formula	symmetry	system	theory	remark	result
Fe<sub>3</sub>O<sub>4</sub> (ferroferric oxide)	#141	Os at the Fe position (OsFe) (6-fold site), 1/12 substitution	GGA-PBEsol	doubtful	substitution energy 4.13 eV
In5Ga2P3Sb4	Cm	neutral P vacancy (site 2 of 3), 42-atom cell	r²SCAN	-	calculated energy separation between the highest filled and lowest empty states 0.000 eV
A15 Mo3Al	Pm-3n	Nb substituting for Al, 1 in 8	HSE	doubtful: it includes the strain energy of another functional's geometry	substitution energy 1.71 eV
Au<sub>8</sub>CuSn<sub>2</sub>	#12	-	SG4	-	calculated electronic band gap 0.00 eV
Cu2PdSiTe4	I-42m	-	HSE	-	electronic DOS in a window of about ±0.4 eV centered on the Fermi energy 0.409 states/eV per atom
PS<sub>2</sub>	#164	-	HSE06+D3(BJ)	-	calculated electronic band gap 0.00 eV
Rh<sub>4</sub>Si<sub>2</sub>Y	#136	-	DFT-LDA	-	electronic DOS in a window of about ±0.4 eV centered on the Fermi energy 0.665 states/eV per atom
Ba<sub>2</sub>MgSr<sub>8</sub>	#123	-	r²SCAN+SOC	-	electronic DOS in a window of about ±0.4 eV centered on the Fermi energy 1.435 states/eV per atom